First-principles data

[r2SCAN] Y2AuPd3 (P4mm) (remark: without LO-TO splitting): highest phonon wavenumber at q = 0 (without LO–TO splitting) = 169 1/cm
[r2SCAN] Rb3NaAg2Bi2 (Pm) (remark: without LO-TO splitting): highest phonon wavenumber at q = 0 (without LO–TO splitting) = 168 1/cm